Calculated properties

Q: What does r2SCAN give for a (11-20)-oriented Si4CGe3 surface (space group P3m1) (3.7 Å film)?
A: The average nearest-neighbour interatomic distance is 2.139 Å, the z_max − z_min of the slab's atomic positions is 2.615 Å and the shortest interatomic distance is 1.811 Å.

Q: What does r2SCAN give for an atomically thin sheet of TlMoOI4 (space group C2) (1 layer) (remark: not the ground state)?
A: The EA is 5.14 eV.

Task: estimate the PBEsol result for the neutral Va_S defect (4-fold site) in HfSc2S4 (space group Cmmm) (28-atom cell).
Answer: electronic DOS in a window of about ±0.4 eV centered on the Fermi energy 0.431 states/eV per atom

Q: What does WC give for the neutral O_i defect in GaPt7Ca2P3 (space group I-4m2) (26-atom cell, from the pure elements) (remark: doubtful: it includes the strain energy of another functional's geometry)?
A: The defect formation enthalpy ΔH_f is -2.05 eV.

Task: estimate the PBEsol result for a (10-10)-oriented wurtzite boron phosphide surface (space group P63mc) (16.5 Å film).
Answer: surface energy γ 1.68 J m⁻²

Q: What does r2SCAN give for the neutral Va_N defect (site 2 of 4) in Mo5W3N4 (space group Pmm2) (24-atom cell)?
A: The average nearest-neighbor outward relaxation at the defect site is -0.076 Å and the largest host-atom relaxation distance is 0.143 Å.

Q: What does HSE06 give for BeBaPH (space group P3m1)?
A: The average electron effective mass is 0.85 m0.

Task: estimate the r2SCAN result for the Sn_Sb defect (site 2 of 4) in ZnFe3Sb8 (space group P2/m) (1 in 16) (remark: doubtful).
Answer: substitution energy 0.25 eV